DFT results

Calculations on WSnTe<sub>4</sub> [No. 156] with r2SCAN+rVV10 yield a volume of 29 Å³/atom.

With GGA-PBE, we obtain for Al<sub>3</sub>GaN<sub>4</sub> [No. 156] a volume of 11 Å³/atom.

Calculations on Ga<sub>2</sub>TeSe [No. 187] ((0001)-plane biaxial strain: -1%) with PBE+D3(BJ) yield a hole mass (harmonic mean over directions) of 0.135 m_e, an energy relative to the unstrained cell of 1.847 meV/atom and a mean in-plane stress, positive in tension of -1.000 GPa.

With MACE-MPA-0 (machine-learned potential), we obtain for zincblende tin monocarbide [No. 216] a volume of 16 Å³/atom.